Calculated properties

When rhombohedral Mo$_{6}$TlSe$_{8}$ (space group R$\bar{3}$, No. 148) (after r2SCAN structural relaxation) is calculated with LAK + Boltzmann transport with a constant mean free path (remark: the same calculation in r2SCAN missed its lab check), the effective carrier density derived from the magnitude of the averaged Hall coefficient at 295 K is 0.983 ×10²² cm⁻³ and the μ$_{Hall}$/ℓ (T = 295 K, MFP ℓ in nm) is 1.25 cm²/(V s). We ran HSE06 + Boltzmann transport with a constant mean free path on π-Al$_{9}$FeMg$_{3}$Si$_{5}$ (after r2SCAN structural relaxation) (remark: the same calculation in r2SCAN missed its lab check) and found that its effective carrier density derived from the magnitude of the averaged Hall coefficient at 295 K is 2.29 ×10²² cm⁻³ and its μ$_{Hall}$/ℓ (T = 295 K, MFP ℓ in nm) is 0.868 cm²/(V s). We ran HSE06 + Boltzmann transport with a constant mean free path on CaRh3B2 (space group P6/mmm) (r2SCAN structure) (remark: the same calculation in r2SCAN missed its lab check) and found that its effective carrier density derived from the magnitude of the averaged Hall coefficient at 295 K is 2.22 ×10²² cm⁻³ and its μ$_{Hall}$/ℓ (T = 295 K, MFP ℓ in nm) is 1.13 cm²/(V s). When h-RuZrP (after r2SCAN structural relaxation) is calculated with r2SCAN + Boltzmann transport with a constant mean free path (remark: this method missed its lab check; so anisotropic that a polycrystal's value can lie far from the mean), the effective carrier density derived from the magnitude of the averaged Hall coefficient at 295 K is 0.924 ×10²² cm⁻³ and the μ$_{Hall}$/ℓ (T = 295 K, MFP ℓ in nm) is 4.34 cm²/(V s). We ran LAK + Boltzmann transport with a constant mean free path on B27 TiSi (crystal structure from r²SCAN, cell edges b, c, a in order of increasing length) (remark: the same calculation in r2SCAN missed its lab check) and found that its effective carrier density derived from the magnitude of the averaged Hall coefficient at 295 K is 0.613 ×10²² cm⁻³ and its μ$_{Hall}$/ℓ (T = 295 K, MFP ℓ in nm) is 3.20 cm²/(V s). We ran r2SCAN + Boltzmann transport with a constant mean free path on tetragonal AlNi$_{4}$Zr$_{5}$ (space group P4/m, No. 83) (after r2SCAN structural relaxation) (remark: this method missed its lab check) and found that its effective carrier density derived from the magnitude of the averaged Hall coefficient at 295 K is 1.51 ×10²² cm⁻³ and its μ$_{Hall}$/ℓ (T = 295 K, MFP ℓ in nm) is 2.04 cm²/(V s). We ran HSE06 + Boltzmann transport with a constant mean free path on AuSb2 (space group Pa-3) (r2SCAN structure) (remark: the same calculation in r2SCAN missed its lab check) and found that its effective carrier density derived from the magnitude of the averaged Hall coefficient at 295 K is 6.04 ×10²² cm⁻³ and its μ$_{Hall}$/ℓ (T = 295 K, MFP ℓ in nm) is 0.620 cm²/(V s). When B2 InPd (after r2SCAN structural relaxation) is calculated with HSE06 + Boltzmann transport with a constant mean free path (remark: the same calculation in r2SCAN missed its lab check), the effective carrier density derived from the magnitude of the averaged Hall coefficient at 295 K is 9.32 ×10²² cm⁻³ and the μ$_{Hall}$/ℓ (T = 295 K, MFP ℓ in nm) is 0.736 cm²/(V s). We ran r2SCAN + Boltzmann transport with a constant mean free path on rhombohedral Ni$_{12}$SrB$_{6}$ (space group R$\bar{3}$m, No. 166) (after r2SCAN structural relaxation) (remark: this method missed its lab check; the bands' parts of the mean Hall coefficient nearly cancel, so unequal scattering could change even its sign) and found that its effective carrier density derived from the magnitude of the averaged Hall coefficient at 295 K is 6.04 ×10²² cm⁻³ and its μ$_{Hall}$/ℓ (T = 295 K, MFP ℓ in nm) is 0.726 cm²/(V s). We ran r2SCAN + Boltzmann transport with a constant mean free path on tetragonal RhNiAs (space group P4/nmm, No. 129) (after r2SCAN structural relaxation) (remark: this method missed its lab check; the bands' parts of the mean Hall coefficient nearly cancel, so unequal scattering could change even its sign) and found that its effective carrier density derived from the magnitude of the averaged Hall coefficient at 295 K is 2.45 ×10²² cm⁻³ and its μ$_{Hall}$/ℓ (T = 295 K, MFP ℓ in nm) is 0.871 cm²/(V s). When orthorhombic La$_{2}$Li$_{2}$Ge$_{3}$ (space group Cmcm, No. 63) (r2SCAN cell and atomic positions, with b > c > a) is calculated with LAK + Boltzmann transport with a constant mean free path (remark: the same calculation in r2SCAN missed its lab check; so anisotropic that a polycrystal's value can lie far from the mean), the effective carrier density derived from the magnitude of the averaged Hall coefficient at 295 K is 1.20 ×10²² cm⁻³ and the μ$_{Hall}$/ℓ (T = 295 K, MFP ℓ in nm) is 0.667 cm²/(V s). When hexagonal Al$_{9}$Co$_{2}$Sr (space group P6/mmm, No. 191) (after r2SCAN structural relaxation) is calculated with PBEsol + Boltzmann transport with a constant mean free path (remark: the same calculation in r2SCAN missed its lab check), the effective carrier density derived from the magnitude of the averaged Hall coefficient at 295 K is 0.587 ×10²² cm⁻³ and the μ$_{Hall}$/ℓ (T = 295 K, MFP ℓ in nm) is 3.22 cm²/(V s).